Calculated properties

| Compound | Space group | System | Theory | Remark | Result |
|---|---|---|---|---|---|
| the gas-phase addition Mo((CH3)3CN)2(N(CH3)2)2 + SiH4 → MoH(SiH3NC(CH3)3)((CH3)3CN)(N(CH3)2)2 | - | - | r2SCAN-D4//ωB97X-D3(BJ) | not checked against measurements; part of the path wasn't followed, so the barrier may be higher | enthalpy of the singlet transition state relative to the separated reactants at 298 K 65.9 kJ/mol |
| grain boundary diffusion of B along the Σ5 (210)[001] symmetric tilt grain boundary in fcc Ir | - | - | RPBE | the same calculation in r2SCAN missed its lab check | E_m of interstitial B along [001] 1.46 eV; E_m of interstitial B along [1-20] 1.89 eV |
| (100)-oriented β-ZrF4 surface | - | ligand transfer F* + SiBr4 → Br* + SiFBr3, which hands Br to a top Zr atom (originally bonded to 6 F), 1.54 nm² surface cell | transition-state theory on ωB97M-V//r2SCAN+rVV10 | r2SCAN+rVV10 missed its lab check on barriers | log10 of the pseudo-first-order rate constant in s⁻¹ per free site, from the gas at 1 Torr and 150 °C -3.8; log10 of the pseudo-first-order rate constant in s⁻¹ per free site, from the gas at 1 Torr and 250 °C -3.1; log10 of the pseudo-first-order rate constant in s⁻¹ per free site, from the gas at 1 Torr and 350 °C -2.7; log10 k_ads→TS (s⁻¹) at 150 °C, adsorbed state as reactant 2.3; log10 k_ads→TS (s⁻¹) at 250 °C, adsorbed state as reactant 4.1; log10 k_ads→TS (s⁻¹) at 350 °C, adsorbed state as reactant 5.3 |
| wurtzite GaN | P63mc | F on N's site, charge 0, C1 symmetry, local vibrational mode: the only one, in a phonon gap | DFT-r2SCAN | - | mode kinetic energy fraction on the defect F 0.78; fractional contribution to the mode kinetic energy from a Ga neighbour 1.94 Å away from the F of the defect 0.07; fractional contribution to the mode kinetic energy from a Ga neighbour 1.96 Å away from the F of the defect 0.05; angle between the c axis and the displacement of the defect F atom 32 degrees |